DFT results

## interstitial F in a stack of amorphous SiO2 between Mo(110) electrodes with 1.8 more O per nm², 2.8 Å inside the electrode from interface 1, 8.9×10¹³ per cm²
r2SCAN results
remark: one site in one model
distance from the F atom to its nearest bonded neighbour, Mo: 2.02 angstrom
Q_Bader(F): -0.83 e